DFT results

RuOF4 + NH3 + H2 thermal ALD of Ru on an Ru(0001) substrate, reactants dosed in the order listed, doses: 10 Pa for 2 s then 100 Pa for 10 s then 100 Pa for 10 s, with 5 s purges
functional: a mean-field microkinetic model on r2SCAN+rVV10//rev-vdW-DF2 (worse than guessing on published processes)
remark: this model missed its lab check; depends on steps whose barriers are unknown; no growth of Ru, with solid RuO2 favoured; that may be false, as this functional puts deposition too far uphill
net Ru growth per cycle (100 °C): 0.00 atoms/nm²